DFT results

We ran r²SCAN+rVV10 on one NH$_3$ molecule on freestanding h-BN monolayer with a 13-atom hole formed by removing the three rings about one B, its 9 dangling-bond rim atoms each capped by one H (at the transition state for permeation) and found that its guest harmonic frequency ω (highest mode, sheet held rigid) is 3565 1/cm, its 2nd highest harmonic vibrational frequency of the guest (sheet fixed) is 3562 1/cm, its fixed-sheet ν̃_harm of the 3rd highest guest mode is 3439 1/cm, its 4th largest harmonic eigenfrequency of the guest with the host lattice fixed is 1654 1/cm, its 5th largest harmonic eigenfrequency of the guest with the host lattice fixed is 1649 1/cm and its 6th largest harmonic eigenfrequency of the guest with the host lattice fixed is 1042 1/cm.